First-principles data

With r2SCAN with HSE06 band edges, we obtain for a vacant beryllium site (Va_Be) in MgBeS₂ (I4̄2d, No. 122) (remark: further charges may be stable) an emission FWHM at room temperature for electron capture in charge state -1 of 0.43 eV.
With r2SCAN+rVV10 with HSE06 band edges, we obtain for I vacancy in PtI3 (C2/c) (site 8f at 0.13 0.43 0.14) an emission bandwidth at room temperature for hole capture by a center of charge -1 of 0.29 eV.
Calculations on a magnesium-on-scandium substitution (Mg_Sc) in Sc₆TeO₁₂ (R3̄, No. 148) with r2SCAN with HSE06 band edges (remark: further charges may be stable) yield an emission FWHM at room temperature for electron capture in charge state 0 of 0.69 eV.
With r2SCAN with HSE06 band edges, we obtain for Ga on Sr's site in SrGa2O4 (P21) (site 2a at 0.2 0 0.04) an emission bandwidth at room temperature for hole capture by a center of charge 0 of 0.76 eV.
Calculations on an antimony-on-tungsten substitution (Sb_W) in WO₃ (tungstic oxide) (Pbcn, No. 60) with r2SCAN with HSE06 band edges yield an emission FWHM at room temperature for electron capture in charge state 0 of 0.68 eV.
Calculations on a vacant oxygen site (Va_O) in cubic zirconium tungstate (P2₁3, No. 198) (site at 0.48 0.48 0.48, multiplicity 4, Wyckoff letter a) with r2SCAN with HSE06 band edges (remark: further charges may be stable) yield an emission bandwidth at room temperature for hole capture by a center of charge +1 of 0.82 eV.
With r2SCAN+rVV10 with HSE06 band edges, we obtain for Nb on Th's site in ThCl4 (I41/amd) (remark: further charges may be stable) an emission bandwidth at room temperature for hole capture by a center of charge -1 of 0.46 eV.
With hybrid DFT (HSE06), we obtain for sulfur on the zinc site (S_Zn) in zinc-blende ZnS (F4̄3m, No. 216) an emission bandwidth at room temperature for hole capture by a center of charge -1 of 0.62 eV.
Calculations on a vacant lutetium site (Va_Lu) in LuYO₂(O₂) (Cm, No. 8) with r2SCAN with HSE06 band edges (remark: further charges may be stable) yield an emission FWHM at room temperature for electron capture in charge state -2 of 0.82 eV.
Calculations on a native gallium interstitial (Gaᵢ) in chalcopyrite copper thiogallate (I4̄2d, No. 122) with r2SCAN with HSE06 band edges yield an emission bandwidth at room temperature for hole capture by a center of charge -1 of 0.34 eV.
Calculations on Si on Cu's site in Cu2CdSiSe4 (Pmn21) with r2SCAN with HSE06 band edges (remark: further charges may be stable) yield an emission FWHM at room temperature for electron capture in charge state +3 of 0.38 eV.
Calculations on a vacant cadmium site (Va_Cd) in wurtz-stannite Li₂CdSiS₄ with r2SCAN with HSE06 band edges (remark: further charges may be stable) yield an emission FWHM at room temperature for electron capture in charge state -1 of 0.44 eV.
Calculations on a niobium-on-zirconium substitution (Nb_Zr) in CsKZrS₃ (C2/c, No. 15) with r2SCAN+rVV10 with HSE06 band edges yield an emission bandwidth at room temperature for hole capture by a center of charge 0 of 0.42 eV.
With r2SCAN+rVV10 with HSE06 band edges, we obtain for a zirconium-on-dysprosium substitution (Zr_Dy) in TlDySe₂ (R3̄m, No. 166) an emission bandwidth at room temperature for hole capture by a center of charge 0 of 0.27 eV.
With r2SCAN with HSE06 band edges, we obtain for Si on B's site in CsBF4 (Pnma) an emission bandwidth at room temperature for hole capture by a center of charge 0 of 1.14 eV.
Calculations on manganese in an interstitial position (Mnᵢ) in 4H-carborundum with r2SCAN with HSE06 band edges (remark: further charges may be stable) yield an emission FWHM at room temperature for electron capture in charge state +2 of 0.40 eV.